breaking of the Ga-O bond in a cluster model of Ga2O3, Ga(OH)2(H2O)-OGa(OH)2(H2O), on reaction with Cl⁻ in the aqueous phase, 3 additional explicit H₂O, etchant at 1 mol L⁻¹, path starting with binding of the new group at the metal center; ωB97M-V/SMD//B3LYP-D4 (remark: this method missed its lab check; the metal has fewer neighbors than in many solids, so may react far more easily than its film; the metal may hold too few waters; ωB97M-V's barriers on metals are below measured ones; forms with a further bridge, which can be much lower, were left out); gas-phase electronic part of the Gibbs energy barrier at 25 °C 35.6 kJ/mol; continuum solvation part of the Gibbs energy barrier at 25 °C -10.6 kJ/mol; zero-point part of the Gibbs energy barrier at 25 °C -2.1 kJ/mol; thermal enthalpy part of the Gibbs energy barrier at 25 °C -2.2 kJ/mol; entropic (-TΔS) part of the Gibbs energy barrier at 25 °C 4.7 kJ/mol
the aqueous cleavage of the Si-Si bond of Si(BH3⁻)(SiH3)(OH)-SiH3 (a cluster model of silicon with boron) by water, 3 further explicit waters, in pure water, direct path with no adduct; ωB97M-V/SMD//B3LYP-D4 (remark: this method missed its lab check); gas-phase electronic part of the Gibbs energy barrier at 25 °C 69.2 kJ/mol; continuum solvation part of the Gibbs energy barrier at 25 °C -5.2 kJ/mol; zero-point part of the Gibbs energy barrier at 25 °C 2.0 kJ/mol; thermal enthalpy part of the Gibbs energy barrier at 25 °C -0.9 kJ/mol; entropic (-TΔS) part of the Gibbs energy barrier at 25 °C 45.1 kJ/mol
Si-Si scission by NH2O⁻(aq) (Si model cluster: Si(SiH3)2(OH)-SiH3), associative attack at 1 molar etchant, with 3 more water molecules included explicitly; ωB97M-V/SMD//B3LYP-D4 (remark: this method missed its lab check); gas-phase electronic part of the Gibbs energy barrier at 25 °C 31.5 kJ/mol; continuum solvation part of the Gibbs energy barrier at 25 °C 10.9 kJ/mol; zero-point part of the Gibbs energy barrier at 25 °C -7.0 kJ/mol; thermal enthalpy part of the Gibbs energy barrier at 25 °C 0.2 kJ/mol; entropic (-TΔS) part of the Gibbs energy barrier at 25 °C 0.6 kJ/mol
Al-N scission by HOAc (aqueous, AlN modeled as the cluster Al(OH)2(H2O)-NHAl(OH)2(H2O)), 3 additional explicit H₂O, etchant at 1 mol L⁻¹, path starting with binding of the new group at the metal center; ωB97M-V/SMD//B3LYP-D4 (remark: this method missed its lab check; the metal has fewer neighbors than in many solids, so may react far more easily than its film; the metal may hold too few waters; ωB97M-V's barriers on metals are below measured ones; forms with a further bridge, which can be much lower, were left out); gas-phase electronic part of the Gibbs energy barrier at 25 °C 47.7 kJ/mol; continuum solvation part of the Gibbs energy barrier at 25 °C 9.7 kJ/mol; zero-point part of the Gibbs energy barrier at 25 °C -8.5 kJ/mol; thermal enthalpy part of the Gibbs energy barrier at 25 °C -2.1 kJ/mol; entropic (-TΔS) part of the Gibbs energy barrier at 25 °C 4.2 kJ/mol
the aqueous oxidation of the Si-Si bond of Si(SiH3)2(OH)-SiH3 (a cluster model of silicon) by Br2, 3 further explicit waters, etchant at 1 mol/L, one-step oxidation; ωB97M-V/SMD//B3LYP-D4 (remark: this method missed its lab check); gas-phase electronic part of the Gibbs energy barrier at 25 °C -31.3 kJ/mol; continuum solvation part of the Gibbs energy barrier at 25 °C 41.5 kJ/mol; zero-point part of the Gibbs energy barrier at 25 °C 9.0 kJ/mol; thermal enthalpy part of the Gibbs energy barrier at 25 °C -2.4 kJ/mol; entropic (-TΔS) part of the Gibbs energy barrier at 25 °C 63.2 kJ/mol
Si–N bond-breaking reaction between H2F3⁻ and a cluster mimicking silicon nitride (Si(NHSiH3)3-NH2) under aqueous conditions, associative attack at 1 molar etchant, with 3 more water molecules included explicitly; ωB97M-V/SMD//B3LYP-D4 (remark: this method missed its lab check; ωB97M-V's Si-N barriers are far below those from measured etch rates); gas-phase electronic part of the Gibbs energy barrier at 25 °C 1.0 kJ/mol; continuum solvation part of the Gibbs energy barrier at 25 °C 40.6 kJ/mol; zero-point part of the Gibbs energy barrier at 25 °C -12.4 kJ/mol; thermal enthalpy part of the Gibbs energy barrier at 25 °C 3.6 kJ/mol; entropic (-TΔS) part of the Gibbs energy barrier at 25 °C -8.5 kJ/mol
oxidation of the Ge–Si linkage in the SiGe model compound GeH2(OH)–SiH3 with AcOOH in H2O, explicit solvation by 3 extra waters, 1 molar etchant, oxidation in more than one elementary step; ωB97M-V/SMD//B3LYP-D4 (remark: this method missed its lab check; ωB97M-V's barriers for Ge and SiGe are far above those from measured etch rates); gas-phase electronic part of the Gibbs energy barrier at 25 °C 10.6 kJ/mol; continuum solvation part of the Gibbs energy barrier at 25 °C 13.1 kJ/mol; zero-point part of the Gibbs energy barrier at 25 °C 3.0 kJ/mol; thermal enthalpy part of the Gibbs energy barrier at 25 °C -0.9 kJ/mol; entropic (-TΔS) part of the Gibbs energy barrier at 25 °C 53.6 kJ/mol
cleavage of the Si–N bond by HF in water for the Si(NH2)3-N(CH3)SiH3 cluster model of SiCN, associative attack at 1 molar etchant, with 3 more water molecules included explicitly; ωB97M-V/SMD//B3LYP-D4 (remark: this method missed its lab check; probably overstates the barrier, as another protonated group would leave first; ωB97M-V's Si-N barriers are far below those from measured etch rates); gas-phase electronic part of the Gibbs energy barrier at 25 °C 24.0 kJ/mol; continuum solvation part of the Gibbs energy barrier at 25 °C 36.7 kJ/mol; zero-point part of the Gibbs energy barrier at 25 °C -14.2 kJ/mol; thermal enthalpy part of the Gibbs energy barrier at 25 °C -0.2 kJ/mol; entropic (-TΔS) part of the Gibbs energy barrier at 25 °C 0.0 kJ/mol
Si-C bond breaking by HF2⁻ in the water-solvated SiF3-CH3 cluster model of a low-permittivity organosilicate, no further explicit waters, etchant at 1 mol/L, associative path; ωB97M-V/SMD//B3LYP-D4 (remark: this method missed its lab check; with so few waters the separated reactants lie too high, so the etchant seems too reactive); gas-phase electronic part of the Gibbs energy barrier at 25 °C 140.8 kJ/mol; continuum solvation part of the Gibbs energy barrier at 25 °C -24.8 kJ/mol; zero-point part of the Gibbs energy barrier at 25 °C -8.1 kJ/mol; thermal enthalpy part of the Gibbs energy barrier at 25 °C -3.3 kJ/mol; entropic (-TΔS) part of the Gibbs energy barrier at 25 °C 9.5 kJ/mol
the aqueous cleavage of the Si-Si bond of SiH2(OH)-SiH3 (a cluster model of silicon) by water, 3 further explicit waters, in pure water, direct path with no adduct; ωB97M-V/SMD//B3LYP-D4 (remark: this method missed its lab check); gas-phase electronic part of the Gibbs energy barrier at 25 °C 147.2 kJ/mol; continuum solvation part of the Gibbs energy barrier at 25 °C -86.8 kJ/mol; zero-point part of the Gibbs energy barrier at 25 °C 2.6 kJ/mol; thermal enthalpy part of the Gibbs energy barrier at 25 °C -0.6 kJ/mol; entropic (-TΔS) part of the Gibbs energy barrier at 25 °C 39.4 kJ/mol
H3PO4-assisted Si-N hydrolysis step in aqueous etching of SiCN (modeled by the Si(OH)3-NHCH3 cluster), associative attack at 1 molar etchant, with 3 more water molecules included explicitly; ωB97M-V/SMD//B3LYP-D4 (remark: this method missed its lab check; ωB97M-V's Si-N barriers are far below those from measured etch rates); gas-phase electronic part of the Gibbs energy barrier at 25 °C 120.0 kJ/mol; continuum solvation part of the Gibbs energy barrier at 25 °C -71.0 kJ/mol; zero-point part of the Gibbs energy barrier at 25 °C -8.9 kJ/mol; thermal enthalpy part of the Gibbs energy barrier at 25 °C -0.2 kJ/mol; entropic (-TΔS) part of the Gibbs energy barrier at 25 °C -1.0 kJ/mol
the aqueous cleavage of the Si-O bond of Si(OSiH3)2F-OSiH3 (a cluster model of SiO2) by H2O2 (keeping its O-O bond), 3 further explicit waters, etchant at 1 mol/L, associative path; ωB97M-V/SMD//B3LYP-D4 (remark: this method missed its lab check); gas-phase electronic part of the Gibbs energy barrier at 25 °C -31.3 kJ/mol; continuum solvation part of the Gibbs energy barrier at 25 °C 43.5 kJ/mol; zero-point part of the Gibbs energy barrier at 25 °C 6.7 kJ/mol; thermal enthalpy part of the Gibbs energy barrier at 25 °C -3.4 kJ/mol; entropic (-TΔS) part of the Gibbs energy barrier at 25 °C 64.6 kJ/mol
hydrolysis of the Si-Si bond in SiH2(OH)-SiH(SiH3)2 (a cluster model of silicon) in aqueous solution, microsolvated by 3 additional waters, in pure water, direct adduct-free channel; ωB97M-V/SMD//B3LYP-D4 (remark: this method missed its lab check); gas-phase electronic part of the Gibbs energy barrier at 25 °C 70.5 kJ/mol; continuum solvation part of the Gibbs energy barrier at 25 °C -40.4 kJ/mol; zero-point part of the Gibbs energy barrier at 25 °C 5.7 kJ/mol; thermal enthalpy part of the Gibbs energy barrier at 25 °C -2.1 kJ/mol; entropic (-TΔS) part of the Gibbs energy barrier at 25 °C 47.3 kJ/mol
aqueous cleavage of the In-O bond of In(OH)2(H2O)-OSn(OH)3 (a cluster model of an oxide of In, Ga, Zn or Sn, such as IGZO or ITO) by H2O2 (keeping its O-O bond), 3 additional explicit H₂O, etchant at 1 mol L⁻¹, path starting with binding of the new group at the metal center; ωB97M-V/SMD//B3LYP-D4 (remark: this method missed its lab check; the metal has fewer neighbors than in many solids, so may react far more easily than its film; the metal may hold too few waters; ωB97M-V's barriers on metals are below measured ones; forms with a further bridge, which can be much lower, were left out); gas-phase electronic part of the Gibbs energy barrier at 25 °C 44.9 kJ/mol; continuum solvation part of the Gibbs energy barrier at 25 °C -8.7 kJ/mol; zero-point part of the Gibbs energy barrier at 25 °C 1.3 kJ/mol; thermal enthalpy part of the Gibbs energy barrier at 25 °C -4.3 kJ/mol; entropic (-TΔS) part of the Gibbs energy barrier at 25 °C 8.4 kJ/mol
the aqueous cleavage of the Si-O bond of Si(CH(CH3)2)(OH)2-OSiH3 (a cluster model of a low-k film or a silane's monolayer) by HF, 3 further explicit waters, etchant at 1 mol/L, associative path; ωB97M-V/SMD//B3LYP-D4 (remark: this method missed its lab check); gas-phase electronic part of the Gibbs energy barrier at 25 °C 14.3 kJ/mol; continuum solvation part of the Gibbs energy barrier at 25 °C -13.0 kJ/mol; zero-point part of the Gibbs energy barrier at 25 °C 10.1 kJ/mol; thermal enthalpy part of the Gibbs energy barrier at 25 °C -1.8 kJ/mol; entropic (-TΔS) part of the Gibbs energy barrier at 25 °C 56.0 kJ/mol
Ge–H bond oxidation in GeH(GeH3)2-H (germanium cluster model) by aqueous peracetic acid (PAA), 3 additional explicit water molecules, 1 M etchant, single-step oxidation; ωB97M-V/SMD//B3LYP-D4 (remark: this method missed its lab check; B3LYP-D4 and ωB97M-V disagree, so the saddle may be misplaced; probably too high, as this functional overestimates saddles with a long O-O bond; ωB97M-V's barriers for Ge and SiGe are far above those from measured etch rates); gas-phase electronic part of the Gibbs energy barrier at 25 °C 92.9 kJ/mol; continuum solvation part of the Gibbs energy barrier at 25 °C -14.7 kJ/mol; zero-point part of the Gibbs energy barrier at 25 °C -4.1 kJ/mol; thermal enthalpy part of the Gibbs energy barrier at 25 °C 2.8 kJ/mol; entropic (-TΔS) part of the Gibbs energy barrier at 25 °C 47.9 kJ/mol
aqueous cleavage of the Si-O bond of Si(CH3)2(OSi(CH3)3)-OSi(CH3)3 by OH⁻, associative attack at 1 molar etchant, with 3 more water molecules included explicitly; ωB97M-V/SMD//B3LYP-D4 (remark: this method missed its lab check); gas-phase electronic part of the Gibbs energy barrier at 25 °C -66.6 kJ/mol; continuum solvation part of the Gibbs energy barrier at 25 °C 69.9 kJ/mol; zero-point part of the Gibbs energy barrier at 25 °C 21.6 kJ/mol; thermal enthalpy part of the Gibbs energy barrier at 25 °C -5.3 kJ/mol; entropic (-TΔS) part of the Gibbs energy barrier at 25 °C 67.9 kJ/mol
the aqueous cleavage of the Si-Si bond of Si(SiH3)(OH)2-SiH3 (a cluster model of silicon) by water (helped by F⁻), 3 further explicit waters, etchant at 1 mol/L, associative path; ωB97M-V/SMD//B3LYP-D4 (remark: this method missed its lab check); gas-phase electronic part of the Gibbs energy barrier at 25 °C -14.4 kJ/mol; continuum solvation part of the Gibbs energy barrier at 25 °C 24.0 kJ/mol; zero-point part of the Gibbs energy barrier at 25 °C 3.6 kJ/mol; thermal enthalpy part of the Gibbs energy barrier at 25 °C -2.4 kJ/mol; entropic (-TΔS) part of the Gibbs energy barrier at 25 °C 59.7 kJ/mol
the aqueous cleavage of the Si-N bond of SiF3-N(SiH3)2 (a cluster model of silicon nitride) by HCl, 3 further explicit waters, etchant at 1 mol/L, its parts already together, associative path; ωB97M-V/SMD//B3LYP-D4 (remark: this method missed its lab check; ωB97M-V's Si-N barriers are far below those from measured etch rates); gas-phase electronic part of the Gibbs energy barrier at 25 °C 26.1 kJ/mol; continuum solvation part of the Gibbs energy barrier at 25 °C -24.8 kJ/mol; zero-point part of the Gibbs energy barrier at 25 °C -3.2 kJ/mol; thermal enthalpy part of the Gibbs energy barrier at 25 °C -0.6 kJ/mol; entropic (-TΔS) part of the Gibbs energy barrier at 25 °C 56.4 kJ/mol
aqueous cleavage of the Si-O bond of Si(OH)2(O⁻)-OSiH3 (a cluster model of SiO2 in an alkali) by F⁻, associative attack at 1 molar etchant, with 3 more water molecules included explicitly; ωB97M-V/SMD//B3LYP-D4 (remark: this method missed its lab check; continuum solvation is poor at so high a charge); gas-phase electronic part of the Gibbs energy barrier at 25 °C 180.6 kJ/mol; continuum solvation part of the Gibbs energy barrier at 25 °C -183.2 kJ/mol; zero-point part of the Gibbs energy barrier at 25 °C 5.1 kJ/mol; thermal enthalpy part of the Gibbs energy barrier at 25 °C -1.8 kJ/mol; entropic (-TΔS) part of the Gibbs energy barrier at 25 °C 56.8 kJ/mol
aqueous cleavage of the B-O bond of [B(OH)F2-OSiH3]⁻ (a cluster model of borosilicate glass) by water (helped by H3PO4), 3 additional explicit water molecules, 1 M etchant, dissociative pathway; ωB97M-V/SMD//B3LYP-D4 (remark: this method missed its lab check); gas-phase electronic part of the Gibbs energy barrier at 25 °C -97.7 kJ/mol; continuum solvation part of the Gibbs energy barrier at 25 °C 103.7 kJ/mol; zero-point part of the Gibbs energy barrier at 25 °C 8.6 kJ/mol; thermal enthalpy part of the Gibbs energy barrier at 25 °C -0.3 kJ/mol; entropic (-TΔS) part of the Gibbs energy barrier at 25 °C 55.0 kJ/mol
reaction [B(OH)F2–F]⁻(aq) + H2O (B–F bond scission), 3 further explicit waters, in pure water, dissociative path; ωB97M-V/SMD//B3LYP-D4 (remark: this method missed its lab check; rough, as its top isn't a saddle); gas-phase electronic part of the Gibbs energy barrier at 25 °C 7.2 kJ/mol; continuum solvation part of the Gibbs energy barrier at 25 °C 49.9 kJ/mol; zero-point part of the Gibbs energy barrier at 25 °C -1.0 kJ/mol; thermal enthalpy part of the Gibbs energy barrier at 25 °C 4.0 kJ/mol; entropic (-TΔS) part of the Gibbs energy barrier at 25 °C 31.0 kJ/mol
Si-C bond breaking by NH2O⁻ in the water-solvated SiF3-CH3 cluster model of a low-permittivity organosilicate, associative attack at 1 molar etchant, with 3 more water molecules included explicitly; ωB97M-V/SMD//B3LYP-D4 (remark: this method missed its lab check); gas-phase electronic part of the Gibbs energy barrier at 25 °C 233.6 kJ/mol; continuum solvation part of the Gibbs energy barrier at 25 °C -112.4 kJ/mol; zero-point part of the Gibbs energy barrier at 25 °C -7.1 kJ/mol; thermal enthalpy part of the Gibbs energy barrier at 25 °C -5.1 kJ/mol; entropic (-TΔS) part of the Gibbs energy barrier at 25 °C 14.8 kJ/mol
aqueous cleavage of the Si-O bond of Si(OH)3-OPO(OH)2 (a cluster model of phosphosilicate glass) by water (helped by H3PO4), associative attack at 1 molar etchant, with 3 more water molecules included explicitly; ωB97M-V/SMD//B3LYP-D4 (remark: this method missed its lab check); gas-phase electronic part of the Gibbs energy barrier at 25 °C 2.2 kJ/mol; continuum solvation part of the Gibbs energy barrier at 25 °C 32.4 kJ/mol; zero-point part of the Gibbs energy barrier at 25 °C 3.7 kJ/mol; thermal enthalpy part of the Gibbs energy barrier at 25 °C -2.1 kJ/mol; entropic (-TΔS) part of the Gibbs energy barrier at 25 °C 4.5 kJ/mol
the aqueous cleavage of the W-O bond of WO2(OH)-OWO2OH (a cluster model of WO3) by acetic acid, 3 further explicit waters, etchant at 1 mol/L, a path on which the metal first binds the new group; ωB97M-V/SMD//B3LYP-D4 (remark: this method missed its lab check; rough, as its top isn't a saddle; the metal has fewer neighbors than in many solids, so may react far more easily than its film; the metal may hold too few waters; ωB97M-V's barriers on metals are below measured ones; forms with a further bridge, which can be much lower, were left out); gas-phase electronic part of the Gibbs energy barrier at 25 °C 65.5 kJ/mol; continuum solvation part of the Gibbs energy barrier at 25 °C -12.6 kJ/mol; zero-point part of the Gibbs energy barrier at 25 °C -3.6 kJ/mol; thermal enthalpy part of the Gibbs energy barrier at 25 °C -3.0 kJ/mol; entropic (-TΔS) part of the Gibbs energy barrier at 25 °C 6.7 kJ/mol
cleavage by aqueous HF of the Ti–N bond in a Ti(OH)3-NH2 cluster modeling the oxidized surface of titanium nitride, 3 additional explicit H₂O, etchant at 1 mol L⁻¹, path starting with binding of the new group at the metal center; ωB97M-V/SMD//B3LYP-D4 (remark: this method missed its lab check; the metal has fewer neighbors than in many solids, so may react far more easily than its film; the metal may hold too few waters; ωB97M-V's barriers on metals are below measured ones); gas-phase electronic part of the Gibbs energy barrier at 25 °C 7.1 kJ/mol; continuum solvation part of the Gibbs energy barrier at 25 °C 39.2 kJ/mol; zero-point part of the Gibbs energy barrier at 25 °C -10.9 kJ/mol; thermal enthalpy part of the Gibbs energy barrier at 25 °C 0.8 kJ/mol; entropic (-TΔS) part of the Gibbs energy barrier at 25 °C -3.1 kJ/mol
the aqueous cleavage of the Si-Ge bond of SiH(SiH3)2-GeH3 (a cluster model of SiGe) by OH⁻, 3 further explicit waters, etchant at 1 mol/L, associative path; ωB97M-V/SMD//B3LYP-D4 (remark: this method missed its lab check; ωB97M-V's barriers for Ge and SiGe are far above those from measured etch rates); gas-phase electronic part of the Gibbs energy barrier at 25 °C -99.0 kJ/mol; continuum solvation part of the Gibbs energy barrier at 25 °C 88.6 kJ/mol; zero-point part of the Gibbs energy barrier at 25 °C 10.5 kJ/mol; thermal enthalpy part of the Gibbs energy barrier at 25 °C -1.4 kJ/mol; entropic (-TΔS) part of the Gibbs energy barrier at 25 °C 58.1 kJ/mol
aqueous cleavage of the Sn-O bond of Sn(OH)3-OGa(OH)2(H2O) (a cluster model of an oxide of In, Ga, Zn or Sn, such as IGZO or ITO) by H3PO4, 3 additional explicit H₂O, etchant at 1 mol L⁻¹, path starting with binding of the new group at the metal center; ωB97M-V/SMD//B3LYP-D4 (remark: this method missed its lab check; rough, as its top isn't a saddle; the metal has fewer neighbors than in many solids, so may react far more easily than its film; the metal may hold too few waters; ωB97M-V's barriers on metals are below measured ones; forms with a further bridge, which can be much lower, were left out); gas-phase electronic part of the Gibbs energy barrier at 25 °C 137.8 kJ/mol; continuum solvation part of the Gibbs energy barrier at 25 °C -75.9 kJ/mol; zero-point part of the Gibbs energy barrier at 25 °C -3.6 kJ/mol; thermal enthalpy part of the Gibbs energy barrier at 25 °C -2.7 kJ/mol; entropic (-TΔS) part of the Gibbs energy barrier at 25 °C 5.0 kJ/mol
cleavage of the Al–O bond by H3PO4 in water for the Al(OH)2(H2O)-OAl(OH)2(H2O) cluster model of Al2O3, 3 additional explicit H₂O, etchant at 1 mol L⁻¹, path starting with binding of the new group at the metal center; ωB97M-V/SMD//B3LYP-D4 (remark: this method missed its lab check; the metal has fewer neighbors than in many solids, so may react far more easily than its film; the metal may hold too few waters; ωB97M-V's barriers on metals are below measured ones; forms with a further bridge, which can be much lower, were left out); gas-phase electronic part of the Gibbs energy barrier at 25 °C 89.8 kJ/mol; continuum solvation part of the Gibbs energy barrier at 25 °C -32.8 kJ/mol; zero-point part of the Gibbs energy barrier at 25 °C -6.3 kJ/mol; thermal enthalpy part of the Gibbs energy barrier at 25 °C -1.5 kJ/mol; entropic (-TΔS) part of the Gibbs energy barrier at 25 °C 2.4 kJ/mol
HF-induced splitting of Si(OH)2F-OSiH3 (SiO2 model cluster) at its Si–O bond with H3O⁺ as co-reactant under aqueous conditions, associative mechanism, 3 additional explicit waters, preformed etchant complex at 1 mol/L; ωB97M-V/SMD//B3LYP-D4 (remark: this method missed its lab check); gas-phase electronic part of the Gibbs energy barrier at 25 °C 15.8 kJ/mol; continuum solvation part of the Gibbs energy barrier at 25 °C -35.4 kJ/mol; zero-point part of the Gibbs energy barrier at 25 °C 16.1 kJ/mol; thermal enthalpy part of the Gibbs energy barrier at 25 °C -1.9 kJ/mol; entropic (-TΔS) part of the Gibbs energy barrier at 25 °C 58.5 kJ/mol
the aqueous cleavage of the Si-N bond of Si(OH)3-NHSiH3 (a cluster model of silicon nitride) by HF with H3PO4, 3 further explicit waters, etchant at 1 mol/L, its parts already together, associative path; ωB97M-V/SMD//B3LYP-D4 (remark: this method missed its lab check; ωB97M-V's Si-N barriers are far below those from measured etch rates); gas-phase electronic part of the Gibbs energy barrier at 25 °C -0.5 kJ/mol; continuum solvation part of the Gibbs energy barrier at 25 °C -30.8 kJ/mol; zero-point part of the Gibbs energy barrier at 25 °C 13.2 kJ/mol; thermal enthalpy part of the Gibbs energy barrier at 25 °C -4.5 kJ/mol; entropic (-TΔS) part of the Gibbs energy barrier at 25 °C 64.6 kJ/mol
cleavage of the Ge-N bond by aqueous F⁻ in the Ge(OH)3-NH2 cluster model of an oxidized Ge nitride surface, associative attack at 1 molar etchant, with 3 more water molecules included explicitly; ωB97M-V/SMD//B3LYP-D4 (remark: this method missed its lab check); gas-phase electronic part of the Gibbs energy barrier at 25 °C -108.0 kJ/mol; continuum solvation part of the Gibbs energy barrier at 25 °C 73.6 kJ/mol; zero-point part of the Gibbs energy barrier at 25 °C 9.6 kJ/mol; thermal enthalpy part of the Gibbs energy barrier at 25 °C -8.1 kJ/mol; entropic (-TΔS) part of the Gibbs energy barrier at 25 °C 71.2 kJ/mol